MgZr₄Rh₅ (space group P4/mmm) by GGA-PBEsol => average DOS within approximately ±0.2 eV of the Fermi level 0.829 states/eV per atom